Computed values

Q: What does r²SCAN+rVV10 give for Ho2MgTe4 in Fd-3m (remark: 4f moments left out)?
A: The magnetic moment per atom is 0.0 μB/atom.

Task: estimate the r²SCAN+rVV10 result for Cs$_3$SnTe$_3$(210) surface in C2/c.
Answer: γ$_{surf}$ 0.3 J/m²

Task: estimate the DFT (r2SCAN) result for TiW31 in Fm-3m.
Answer: compression modulus 316 GPa

Task: estimate the derived from HSE06, and from the study of doping limits (r²SCAN, against HSE06's band edges) result for ZnO in F-43m.
Answer: energy difference between the n-type and p-type doping limits 4.48 eV

Q: What does DFT (r2SCAN) give for LaTaSi$_3$(10-10) surface in P6$_3$/mmc?
A: The γ$_{surf}$ is 1.4 J/m².

Task: estimate the DD-RSH-CAM result for wurtzite MgS.
Answer: calculated band gap E$_g$ 5.6 eV

Q: What does DFT (r2SCAN) give for Lu$_2$MoO$_6$ in C2/c (gap: HSE06, wavelength: 589, thickness: 500)?
A: The calculated E$_P$ at the smallest direct gap is 0.00 eV.

Task: estimate the DFT (r2SCAN) result for the neutral point defect $\mathrm{V_{S}}$ in Cu$_2$InBS$_4$ in I-4.
Answer: change in total supercell magnetisation on introducing a vacancy 0.00 μB